{"compound": "InGeO₃", "space_group": "C2/m, #12", "system": "carriers: electrons", "method": "a model fitted to full electron-phonon transport (PBEsol, on bands fitted to HSE06's)", "n-type PF_max (averaged over directions, model fitted to full electron-phonon matrix elements) [μW/(cm K²)]": 6.6}
{"compound": "cesium hydrosulfide", "space_group": "I4/m, #87", "method": "a model fitted to full electron-phonon transport (PBEsol, on bands fitted to HSE06's)", "n-type PF_max (averaged over directions, model fitted to full electron-phonon matrix elements) [μW/(cm K²)]": 2.1}
{"compound": "MgCdSe₂", "space_group": "P-4m2, #115", "method": "a model fitted to full electron-phonon transport (PBEsol, on bands fitted to HSE06's)", "n-type PF_max (averaged over directions, model fitted to full electron-phonon matrix elements) [μW/(cm K²)]": 3.9}
{"compound": "Ca₂Ge₃O₈", "space_group": "C2/m, #12", "method": "a model fitted to full electron-phonon transport (PBEsol, on bands fitted to HSE06's)", "n-type PF_max (averaged over directions, model fitted to full electron-phonon matrix elements) [μW/(cm K²)]": 4.0}
{"compound": "cadmium telluride", "system": "carriers: both", "method": "a model fitted to full electron-phonon transport (PBEsol, on bands fitted to HSE06's, with spin-orbit coupling)", "n-type PF_max (averaged over directions, model fitted to full electron-phonon matrix elements) [μW/(cm K²)]": 9.8, "maximum p-type power factor (direction-averaged, from a model fitted to full matrix elements) [μW/(cm K²)]": 13}
{"compound": "stannite-type CuZn₂GaSe₄", "method": "a model fitted to full electron-phonon transport (PBEsol, on bands fitted to HSE06's)", "n-type PF_max (averaged over directions, model fitted to full electron-phonon matrix elements) [μW/(cm K²)]": 8.4}
{"compound": "chalcopyrite BeSiP₂", "system": "carriers: electrons", "method": "a model fitted to full electron-phonon transport (PBEsol, on bands fitted to HSE06's)", "n-type PF_max (averaged over directions, model fitted to full electron-phonon matrix elements) [μW/(cm K²)]": 57}
{"compound": "praseodymium indate", "space_group": "Pnma, #62", "method": "a model fitted to full electron-phonon transport (PBEsol, on bands fitted to HSE06's)", "n-type PF_max (averaged over directions, model fitted to full electron-phonon matrix elements) [μW/(cm K²)]": 2.5}